Simulation summary

Au (Fm-3m), Ge on Au's site at the coherent twin boundary on (111) / PBEsol on r²SCAN geometries (remark: not checked against measurements) / E_seg at the site nearest the fault plane, negative for binding -0.041 eV
P2O5-SiO2 glass with an atomic ratio Si:P of 8:1 (model composition Si32P4O74), reaction P=O + NH3 → P(NH2)-OH of one molecule with one P=O bond, for one 1.45 Å P=O bond chosen for a low-energy transition state, attacked P bonded to 4 O, double-bonded O to 1 P / PBE0-D3(BJ) on r²SCAN+rVV10 geometries (remark: barely checked against measurements; the glass is a bond-switching model; probably about 0.2 eV too low, to judge by coupled cluster on molecules) / transition-state energy relative to the gas-phase molecule and pristine glass 1.14 eV